Calculated properties

Ba2TeO (P4/mmm)
functional: TPSS
remark: doubtful: it includes the strain energy of another functional's geometry
mixing enthalpy with respect to Fm-3m BaO and Fm-3m BaTe: 533.8 meV per atom

Ba4Te3O (Pm-3m)
functional: DFT-PBEsol
remark: doubtful: the cell and its end members may not have kept one structure
mixing enthalpy with respect to Fm-3m BaO and Fm-3m BaTe: 320.0 meV per atom

Ba4TeO3 (Pm-3m)
functional: revPBE0
remark: doubtful: it includes the strain energy of another functional's geometry
mixing enthalpy with respect to Fm-3m BaO and Fm-3m BaTe: 534.0 meV per atom